* In₂CS [P3m1]: PBE formation energy from the elements 0.23 eV/atom
* ordered Sc₀.₅In₀.₅N [P4/mmm]: PBEsol formation energy from the elements -0.90 eV/atom
* Ru₂CB [R3̄m]: r²SCAN formation energy from the elements 0.47 eV/atom
* rutile NiF2 [P42/mnm]: PBEsol formation energy from the elements -1.64 eV/atom [measured: formation enthalpy -157.5 kcal/mol (298 K)]
* PbSrTi₂O₆ [Amm2]: PBE formation energy from the elements -2.72 eV/atom
* Pb3In2O6 [I4/mmm]: PBEsol formation energy from the elements -1.15 eV/atom
* ZrPtAs2Cl2 [P2/m]: r²SCAN+D3(BJ) formation energy from the elements -0.60 eV/atom
* Cs₃NbAl₂Si₃ [P6̄2m]: PBEsol (remark: doubtful: it includes the strain energy of another functional's geometry) formation energy from the elements 0.32 eV/atom
* ordered Al₀.₂₅In₀.₇₅P₀.₂₅As₀.₇₅ [Amm2]: vdW-DF-cx (remark: doubtful: it includes the strain energy of another functional's geometry) formation energy from the elements -0.26 eV/atom
* ZrSe2 [P21/c]: LAK (remark: doubtful: it includes the strain energy of another functional's geometry) formation energy from the elements -1.35 eV/atom
* Pb₂FeNbO₆ [Fm3̄m]: PBE+U formation energy from the elements -2.08 eV/atom
* TaZr₂N₃ [I4/mmm]: r²SCAN formation energy from the elements -1.64 eV/atom
* ordered W₀.₇₅Mo₀.₂₅O₃ [R3̄]: r²SCAN (remark: doubtful: it includes the strain energy of another functional's geometry) formation energy from the elements -2.16 eV/atom
* TiNbGe₂Si₂ [C2]: LDA (remark: doubtful: it includes the strain energy of another functional's geometry) formation energy from the elements -0.55 eV/atom
* LaScInN₃ [Imm2]: revTPSS (remark: doubtful: it includes the strain energy of another functional's geometry) formation energy from the elements -0.93 eV/atom
* W2Hf2S7Se [Pm]: LAK (remark: doubtful: it includes the strain energy of another functional's geometry) formation energy from the elements -1.04 eV/atom